A cadmium atom occupying a hafnium lattice site (CdHf) in monoclinic HfO₂ in P2₁/c, no. 14 (spin state with total moment 2 μB for defect charge +2 and 1 μB for defect charge +1) was studied in r2SCAN (remark: the same atoms are lower as another defect; one charge would lose its carrier to a band; depends on the cell's size; the host itself traps this carrier about as well; this method missed its lab check), where its charge-state transition level (2+/+) referenced to the VBM equals -0.21 eV and its charge-state transition level (2+/+) under the CBM equals 4.79 eV.
A cadmium atom occupying a carbon lattice site (CdC) in zincblende SiC was studied in DD-RSH-CAM (remark: a lower state may be missing), where its charge-state transition level (3+/2+) referenced to the VBM equals 1.19 eV, its charge-state transition level (3+/2+) under the CBM equals 1.25 eV, its charge-state transition level (2+/+) referenced to the VBM equals 1.54 eV, its charge-state transition level (2+/+) under the CBM equals 0.90 eV, its charge-state transition level (+/0) referenced to the VBM equals 2.26 eV and its charge-state transition level (+/0) under the CBM equals 0.18 eV.